DFT results

## TiVP4O14 (space group P1), neutral vanadium antisite on the phosphorus site (site 2 of 4), 40-site supercell
PBE0 results
calculated energy separation between the highest filled and lowest empty states: 3.693 eV
total spin magnetic moment of the cell: 2 μB
largest single-site spin moment (m_max): 0.803 μB

## B1 InN, neutral vacancy on the nitrogen sublattice, 32-site supercell
PBEsol results
calculated energy separation between the highest filled and lowest empty states: 0.000 eV

## zinc blende GaSb, neutral vacancy on the gallium sublattice, 32-site supercell
PBE+D3 results
calculated energy separation between the highest filled and lowest empty states: 0.000 eV

## ordered In0.2Ga0.8As (space group Cm)
LDA results
calculated energy separation between the highest filled and lowest empty states: 0.000 eV